DFT results

| formula | symmetry | case | theory | remark | result | observed |
|---|---|---|---|---|---|---|
| alpha-cristobalite GeO2 | P41212 | - | HSE06 hybrid DFT | - | computed largest gap near E$_{F}$ 5.466 eV; computed energy gap between occupied and unoccupied states 5.466 eV | GeO2 (rutile, P42/mnm): band gap = 4.68 eV |
| monoclinic V$_{5}$Mo$_{7}$ | C2/m, #12 | - | HSE06 hybrid DFT | - | DOS within ~0.4 eV of E$_{F}$ 0.563 states/eV per atom | - |
| orthorhombic ordered Zn$_{0.5}$Cd$_{0.5}$Se | Pmn2$_{1}$, #31 | - | B1WC | - | strong-absorption edge at α = 10 × 10⁴ cm⁻¹ 3.177 eV; n(193 nm) 2.268; extinction coefficient at 193 nm 1.608 | - |
| tetragonal Mg$_{2}$ZrO$_{4}$ | I4$_{1}$/amd, #141 | - | r2SCAN meta-GGA | - | computed largest gap near E$_{F}$ 5.305 eV; computed energy gap between occupied and unoccupied states 5.305 eV | - |
| monoclinic MnS$_{2}$ | Pm, #6 | - | rVV10 | - | a-axis length 5.651 Å; lattice parameter b 3.329 Å; unit-cell edge length c 11.39 Å | - |
| tetragonal Fe$_{3}$CoPt$_{4}$ | P4/mmm, #123 | - | PET-OMat-S (machine-learned potential) | - | formation enthalpy -0.2 eV/atom | - |
| Al6P2As3Sb | Pm | neutral Sb-on-P antisite (site 1 of 2), 72-atom cell, from the pure elements | DFT (PBEsol) | - | energy of formation 1.0 eV | - |
| CaOBr | - | ultrathin sheet | DFT (PBEsol) | - | ionization potential (IP) 7.4 eV | - |
| tetragonal MgZr$_{2}$Ir$_{3}$ | P4/mmm, #123 | Ni atom occupying an Ir lattice site (next to 6 Ir, 4 Mg and 4 Zr), 1 in 12 | optB88-vdW | doubtful: it includes the strain energy of another functional's geometry | ΔE$_{sub}$ 0.9 eV | - |
| monoclinic CsHf$_{2}$Br$_{9}$ | P2/c, #13 | Se atom occupying a Br lattice site (site 2 of 5), 1 in 36 | r2SCAN meta-GGA | - | ΔE$_{sub}$ 2.4 eV | - |
| Sc2Ni2BiSb | R3m | neutral Ni-on-Sc antisite (10-fold site), 24-atom cell | DFT (PBEsol) | - | computed energy gap between occupied and unoccupied states 0.000 eV; computed largest gap near E$_{F}$ 0.212 eV | - |
| RuO2 | P42/mnm | (100) surface, 8.9 Å film | MACE-MPA-0 (machine-learned potential) | - | γ$_{surf}$ 1.3 J/m² | - |
| monoclinic W$_{5}$Si$_{3}$ | C2/c, #15 | Bi atom occupying a W lattice site (15-fold site), 1 in 20 | AM05 | doubtful: it includes the strain energy of another functional's geometry | ΔE$_{sub}$ 4.4 eV | - |
| WMoS2Te2 | Pm | sheet, 1 layer | DFT-LDA | - | computed band-gap energy 1.0 eV | - |
| beta-Mn-type Mo$_{3}$Al$_{2}$C | - | Zr atom occupying a Mo lattice site, 1 in 12 | HSEsol | - | DOS within ~0.4 eV of E$_{F}$ 0.415 states/eV per atom | - |
| Y3Sc7 | C2/m | (010) surface, 9.4 Å film | r2SCAN meta-GGA | - | DOS within ~0.2 eV of E$_{F}$ 2.426 states/eV per atom | - |